DFT results

BiRuO4 (P21/c) was studied in r2SCAN, where its net magnetic moment equals 0.00 μB per atom. Sc5Ir2Ga5 (Immm) was studied in r2SCAN, where its net magnetic moment equals 0.00 μB per atom. Within HSE06, CsLa2CuSe4 (No. 63) is found to have a net magnetic moment of 0.00 μB per atom. Within PBEsol, ScTaRu2 (No. 225) is found to have a net magnetic moment of 0.00 μB per atom. Within r2SCAN, C11b Zr2Pd is found to have a net magnetic moment of 0.00 μB per atom. ZrMoN2 (No. 62) was studied in r²SCAN+rVV10, where its net magnetic moment equals 0.00 μB per atom. ZnMoN2 (No. 186) was studied in r2SCAN, where its net magnetic moment equals 0.00 μB per atom. Within HSE06, yttrium platinum antimonide (No. 216) is found to have a net magnetic moment of 0.00 μB per atom. YAlCO (No. 186) was studied in r²SCAN+rVV10, where its net magnetic moment equals 0.00 μB per atom. Within r2SCAN, Na2MgSiO4 (No. 7) is found to have a net magnetic moment of 0.00 μB per atom. Within r2SCAN, Cd2As3I (No. 15) is found to have a net magnetic moment of 0.00 μB per atom. Within r2SCAN, La5IrS4 (No. 139) is found to have a net magnetic moment of 0.00 μB per atom. Within r2SCAN, ScCrTeO6 (P-31c) is found to have a net magnetic moment of 0.00 μB per atom. AuSb (No. 225) was studied in r2SCAN, where its net magnetic moment equals 0.00 μB per atom. Within r2SCAN, TmPdAl (Pnma) (remark: 4f moments left out) is found to have a net magnetic moment of 0.00 μB per atom. Within r2SCAN, LaAg10Al2 (No. 69) is found to have a net magnetic moment of 0.00 μB per atom.